DFT results

When PH3_ads on ruthenium (0001) is calculated with r²SCAN+rVV10//rev-vdW-DF2 (remark: the same calculation in rev-vdW-DF2 missed its lab check on binding energies; some starts fell apart, so it may be short-lived), the harmonic free energy of adsorption at 10 Pa (200 °C) is -0.71 eV, the harmonic free energy of adsorption at 10 Pa (300 °C) is -0.49 eV and the harmonic free energy of adsorption at 10 Pa (400 °C) is -0.28 eV.
We ran rev-vdW-DF2 on CH4 bound to the silicon-terminated (10-11) face of hexagonal-phase MoSi2 (remark: this method missed its lab check on binding energies) and found that its harmonic free energy of adsorption at 10 Pa (200 °C) is 0.65 eV, its harmonic free energy of adsorption at 10 Pa (300 °C) is 0.80 eV and its harmonic free energy of adsorption at 10 Pa (400 °C) is 0.95 eV.
We ran r²SCAN+rVV10//rev-vdW-DF2 on cyclo[C(CHCH2)CHCHCHCHCH] adsorbed on Mo(321) (remark: the same calculation in rev-vdW-DF2 missed its lab check on binding energies) and found that its harmonic free energy of adsorption at 10 Pa (200 °C) is -3.03 eV, its harmonic free energy of adsorption at 10 Pa (300 °C) is -2.71 eV and its harmonic free energy of adsorption at 10 Pa (400 °C) is -2.39 eV.
When H2O adsorbed on W(110) is calculated with rev-vdW-DF2 (remark: this method missed its lab check on binding energies), the harmonic free energy of adsorption at 10 Pa (200 °C) is 0.37 eV, the harmonic free energy of adsorption at 10 Pa (300 °C) is 0.58 eV and the harmonic free energy of adsorption at 10 Pa (400 °C) is 0.79 eV.
We ran optB88-vdW//rev-vdW-DF2 on cyclo[CH2CH2CH2CH2CH2CH2]* on Ir(111) (remark: the same calculation in rev-vdW-DF2 missed its lab check on binding energies) and found that its harmonic free energy of adsorption at 10 Pa (200 °C) is 0.28 eV, its harmonic free energy of adsorption at 10 Pa (300 °C) is 0.52 eV and its harmonic free energy of adsorption at 10 Pa (400 °C) is 0.75 eV.
When SiF3CH3 on the silicon-terminated (021) surface of C49-phase TiSi2 (lattice parameters a < c < b) is calculated with rev-vdW-DF2 (remark: this method missed its lab check on binding energies), the harmonic free energy of adsorption at 10 Pa (200 °C) is 0.85 eV, the harmonic free energy of adsorption at 10 Pa (300 °C) is 1.07 eV and the harmonic free energy of adsorption at 10 Pa (400 °C) is 1.29 eV.
When SiH3CH2CHCH2 adsorbed on Ni/Si-terminated NiSi(010) (axes b < a < c) is calculated with rev-vdW-DF2 (remark: this method missed its lab check on binding energies), the harmonic free energy of adsorption at 10 Pa (200 °C) is -1.17 eV, the harmonic free energy of adsorption at 10 Pa (300 °C) is -0.85 eV and the harmonic free energy of adsorption at 10 Pa (400 °C) is -0.53 eV.